Simulation summary

Compound, Symmetry, System, Theory, Remark, Result
IrNiCuAl, F-43m, "(110) slab, 4.1 Å thin film", HSE, -, work function Φ 4.78 eV
NiCu3, Pmmn, "(001) slab, 4.3 Å thin film", HSE, doubtful: it includes the strain energy of another functional's geometry, γ_surf 1.46 J m⁻²
LaFeRuGe2, I-4m2, -, GGA-PBEsol, -, density of states within about 0.4 eV of the Fermi energy 0.812 states/eV per atom
CdSnZn2O4, Pm, "Cd-site Ag, 1-in-4 replacement", SG4, -, calculated largest spacing between adjacent energy levels near the Fermi level 0.421 eV; calculated E_LUMO − E_HOMO 0.000 eV
Mg14MnGa, P-6m2, -, SCAN, -, density of states within about 0.4 eV of the Fermi energy 0.369 states/eV per atom; spin polarisation near the Fermi level -14.56 %; maximum local spin moment 4.127 μB
La8PtPd5, I-4, "Pd-site Au (site 1 of 2), 1-in-10 replacement", r²SCAN, -, substitutional energy 0.01 eV
Gd2O3, -, "(11-20) film, about 7 Å thick", MVS, -, net spin moment 2.80 μ_B/atom
ordered Mg0.4Cd0.6S0.2Te0.8, Imm2, -, r²SCAN, -, atomic volume 32.2 Å³ per atom
KRuPb2O6, P2_1/c, -, GGA-PBEsol, -, atomic volume 14.7 Å³ per atom
ZrTa5Mo6, Immm, "(001) slab, 13.6 Å thin film", BLYP, doubtful: it includes the strain energy of another functional's geometry, γ_surf 2.17 J m⁻²
Zr8C4N, R-3m, -, r2SCAN+SOC, "doubtful: the average over energy may be far from the value at the Fermi level itself, and can even change the other way", density of states within about 0.4 eV of the Fermi energy 0.363 states/eV per atom
beta-magnesium molybdate, C2/m, "O-site P (site 1 of 5), 1-in-32 replacement", HSE, -, lattice parameter along the a axis 10.48 angstrom; b lattice parameter 9.508 angstrom; lattice parameter c 7.111 angstrom; average distance from the impurity site to its closest neighbour 2.242 angstrom; change in cell volume per atom 4.954 %